Computed values

According to DFT-PBEsol, HfSnO4 (Cmmm) (at 2.5 GPa) (remark: without LO-TO splitting) has a highest zone-center phonon of 774 cm-1.

At the DFT-r2SCAN level, orthorhombic W2TaMo3 (Cmm2) (on the lattice of Ti2TaMo3) shows a resistivity at 300 K of 6.4 μΩ cm.

According to DFT-r2SCAN, orthorhombic PtCu3 (Pmmm) has a transverse speed of sound in a polycrystal of 2.170 km/s and an elastic Debye temperature of 312.6 K.

According to DFT-PBEsol, orthorhombic La2PdCu3 (Pmm2) (remark: without LO-TO splitting) has a highest zone-center phonon of 204 cm-1.

At the DFT-HSE06 level, trigonal CaMn2As2 (P-3m1) (remark: not the ground state) shows a volume of 23.0 Å³/atom.

At the HSEsol level, trigonal Sr3Ag2Cd2P4 (P-3m1) shows a theoretical smallest direct gap of 0.673 eV.

According to HISS, C15 ZrCo2 (Fd-3m) (-1.6% uniaxial strain along [001]) has a theoretical band gap of 0.00 eV.

According to PET-OMat-S (machine-learned potential), trigonal Zr3TiBi2P2 (P3m1) has a volume of 21.4 Å³/atom.